Calculated properties

HSE run on α-quartz silica (space group No. 154), C incorporated on the O sublattice, charge +1, spin 1/2, about C1 symmetry, nucleus: O with 2 Si at 1.60 to 1.61 Å, 2.63 Å from the atom with the most spin (remark: this charge is never the stable one) finished: ¹⁷O Fermi contact term = -25.2 MHz, electron–nuclear dipolar coupling constant T for ¹⁷O (A∥ = A_iso + 2T) = -2.76 MHz, electric quadrupole interaction constant eQV_zz/h of O-17 = -4.38 MHz, η = 0.32, Voronoi spin population of the atom = 0.021 electrons, PAW-sphere s spin population of the atom = 0.003 electrons
r2SCAN on HSE06 geometries run on monoclinic HfO2 (space group P21/c), interstitial B, charge +2, spin 1/2, about C1 symmetry, nucleus: O with 4 Hf at 2.11 to 2.26 Å, 3.01 Å from the atom with the most spin (remark: this charge is never the stable one; in a test radical the isotropic part was over 25% off the all-electron value) finished: ¹⁷O Fermi contact term = -18.4 MHz, electron–nuclear dipolar coupling constant T for ¹⁷O (A∥ = A_iso + 2T) = -6.95 MHz